Compound, Case, Functional, Result
cluster of 5 Sn atoms on the 2×1-reconstructed Si(100) surface with one H adsorbed on each dimer atom, lowest-energy 3D or upright configuration, r2SCAN+rVV10, r_min(Sn-Sn) within the cluster 2.82 Å; shortest interatomic distance to H in the surface 2.41 Å; qB(cluster) 0.13 e; Hirshfeld net spin population N↑ − N↓ of the cluster 0.0 Bohr magnetons; cluster–substrate binding energy excluding the relaxation of the detached cluster (positive = bound) 0.60 eV
6-atom tin cluster supported on monolayer HfS2 in the 1T phase, "lowest-energy 2D structure, lying flat", r2SCAN+rVV10, r_min(Sn-Sn) within the cluster 2.92 Å; shortest interatomic distance to S in the surface 2.71 Å; qB(cluster) 1.40 e; Hirshfeld net spin population N↑ − N↓ of the cluster 0.0 Bohr magnetons; cluster–substrate binding energy excluding the relaxation of the detached cluster (positive = bound) 2.32 eV